First-principles data

Calculations on the (21-31) twin boundary in hcp Ru with Zr solute (areal solute density 1/0.93 nm⁻²) with DFT (r2SCAN) (remark: not checked against measurements; the host has moments that may be an artifact) yield a free-surface segregation energy from a substitutional site in bulk Ru (negative if bound) (solute at its most stable site on either fracture surface) of -1.99 eV.